monoclinic Mg<sub>2</sub>NbN<sub>3</sub> [P2<sub>1</sub>/c, monoclinic], temperature: 300; DFT (r2SCAN); c-axis phonon thermal conductivity κ<sub>ph</sub> at T = 300 K (Boltzmann transport equation, r²SCAN meta-GGA) 6.89 W/mK